Crystal & Space group & System & Functional & Remark & Result \\
\hline
aqueous cleavage of the Ge-Ge bond of Ge(OH)-Ge at a corner of a ten-atom cage cut from germanium and capped with H, as on a (111) face (a cluster model of germanium) by F⁻ & - & direct mechanism with no adduct intermediate, 3 additional explicit waters, etchant concentration 1 mol/L & LC-ωPBE-D3(BJ)/SMD//B3LYP-D4 & this method missed its lab check & Gibbs free energy of association of the separated reactants into the reactant complex at 25 °C 28.7 kJ mol⁻¹; relative Gibbs energy ΔG of the intermediate (bond cleaved, incoming group bound to the central atom, 25 °C, separated reactants as zero) 130.5 kJ mol⁻¹; relative free energy of the second transition structure (H transfer) at 25 °C, with the sum of the isolated reactants set to zero 158.5 kJ mol⁻¹; relative Gibbs energy of the post-reaction complex (25 °C, separated reactants as zero) 69.8 kJ mol⁻¹ \\
bare tetragonal SrTiO3(001), TiO2-ended & - & ordered monolayer of the carboxylic acid C11H5F17O2 (R-COOH → RCOO* + H*, R = 1H,1H,2H,2H-perfluorodecyl, H* on a surface anion), 2.2 molecules per nm², 2 per cell & r2SCAN+rVV10 on rev-vdW-DF2 geometries & this kind of calculation missed its lab check; such changes were mostly too negative & ΔWF upon coating (vacuum-level offset, band bending not included) -0.23 eV \\
β-Si3N4(0001) with 6.0 NH2 and 6.0 NH per nm² & - & band of the symmetric C-H stretch of CH3 bonded to C (one mode per cell) at the reacting site after the step N-H* + Si(nPr)(OMe)3 → N-Si(nPr)(OMe)2* + MeOH, 1.5 nm² cell & PBEsol & not checked against measurements; the product may have lower forms; rough, from few k-points & in-plane IR intensity per cell (x + y) 34 km/mol \\
transition state of the gas-phase abstraction Rh(EtCp)(cod) + H → Rh(cyclo[C(CH2CH2)CHCHCHCH])(cod) + H2 & - & doublet path; cod: 1,5-cyclooctadiene & ωB97X-D3(BJ) & - & imaginary frequency ν‡ (absolute value) 1358 1/cm; q$_{Hirshfeld}$ (first reactant fragment) 0.04 e; N$_α$ − N$_β$ on the first reactant fragment 0.61 \\
wurtzite AlN & P63mc & Ge on Al's site next to a vacancy of Al, charge 0, spin 1, about C1 symmetry, nucleus: Al with 4 N at 1.87 to 1.91 Å, 4.6 Å from the atom with the most spin & HSE06 & the isotropic part lacks core polarization & smallest-magnitude principal value of the ²⁷Al hyperfine tensor -13.0 MHz; ²⁷Al principal hyperfine constant A$_{ii}$ (middle in magnitude) -14.4 MHz; ²⁷Al principal hyperfine constant A$_{ii}$ (largest in magnitude) -14.7 MHz \\
low-density amorphous structure of InGaZnO$_4$ at 5.53 grams per cubic centimetre & - & Zn atom (bonded to 3 O; to 4 O without the defect; 1.69 Å from the defect) at an O vacancy with one H 2.7 Å away (charge -1; as H on metal; the missing O was bonded to 2 In and 1 Zn; the metals nearest to the vacant site are Zn at 1.7 Å, In at 1.7 Å, In at 2.3 Å, Zn at 3.2 Å and In at 3.3 Å) & HSE06 on r2SCAN geometries & such values missed their lab check; a learned potential made the glass; metals trap two of the electrons, and in HSE06 such forms are almost never as stable as charge +1; the sign means little, as η is near 1 & QCC C_Q for Zn-67 10.7 MHz \\
amorphous In-Zn oxide (In:Zn = 1:3) & - & O atom (bonded to 1 In and 3 Zn; 2.85 Å from the defect) at an O vacancy with one H 3.7 Å away (charge -1; as H on metal; the missing O was bonded to 4 Zn; the metals nearest to the vacant site are Zn at 1.3 Å, Zn at 1.7 Å, Zn at 1.7 Å, Zn at 2.8 Å and In at 3.3 Å) & HSE06 on r2SCAN geometries & such values missed their lab check; a learned potential made the glass; it may ionize in a larger cell; metals trap two of the electrons, and in HSE06 such forms are almost never as stable as charge +1; includes a lasting rearrangement of the glass & oxygen-17 quadrupolar coupling C_Q 2.44 MHz \\
rhombohedral perovskite LaAlO$_3$ & - & In$_\text{i}$, at the global minimum of its migration energy profile & r²SCAN & rough, as the host's stress is far from linear; depends on the cell's size; a rival form or path lies close; not checked against measurements & min eig(P$_{ij}$), elastic dipole tensor, q = +1, E$_F$ − E$_{VBM}$ = 0 (positive for expansion) 33.0 eV; intermediate principal double-force moment of the defect (elastic dipole, positive = expansive), charge +1, Fermi level at the top of the valence band 34.4 eV; most positive principal value of the elastic dipole tensor for charge state +1, Fermi level pinned at the VBM (positive for an expansive defect) 51.8 eV \\
amorphous multicomponent oxide with In, Ga and Zn cations in a mole ratio of 3:1:1 & - & O atom (bonded to 2 In, 1 Ga and 1 Zn; 3.99 Å from the defect) at interstitial H (charge -1; as a hydroxyl; nearest metals In at 2.7 Å, In at 2.7 Å, In at 2.7 Å, In at 2.8 Å and Ga at 3.1 Å) & HSE06 on r2SCAN geometries & such values missed their lab check; a learned potential made the glass; metals trap two of the electrons, and in HSE06 such forms are almost never as stable as charge +1; includes a lasting rearrangement of the glass & oxygen-17 quadrupolar coupling C_Q 1.83 MHz \\
baddeleyite-type HfO$_2$ & - & Si$_\text{Hf}$–Nb$_\text{Hf}$ complex, spin-polarized, total moment 1 μB at charge state 0 and 2 μB at charge state -1, not the lowest-energy structure but a metastable one at charge state -1 & r²SCAN & this method missed its lab check & acceptor level (0/-) above E$_v$ 4.22 eV; acceptor level (0/-) below E$_c$ 0.36 eV \\
COOH adsorbed on the Ir(111) surface precovered with 7.8 × 10^14 Cl atoms/cm² & - & supercell area of 1.03 nm² & optB88-vdW//rev-vdW-DF2 & the same calculation in rev-vdW-DF2 missed its lab check on clean surfaces; the layer rearranges into a higher form than its reference, and a lower one may exist; the search may have missed a lower arrangement of the layer & reaction energy to form it from the gases H$_2$O, CH$_4$ and H$_2$ 1.45 eV; E$_{ads}$ − E$_{ads}$(clean surface), positive if weaker 0.47 eV \\
aqueous oxidation of the Si-P bond of SiH2(OH)-PH2 (a cluster model of phosphorus-doped silicon) by peracetic acid with HF & - & 3 further explicit waters, etchant at 1 mol/L, its parts already together, a second alternative to the lowest path found, multistep oxidation & ωB97M-V/C-PCM//B3LYP-D4 & this method missed its lab check; the vibrations don't confirm a saddle & Gibbs free energy of activation ΔG‡ at 25 °C for the greatest climb from the reactants or any previously reached minimum 98.8 kJ mol⁻¹ \\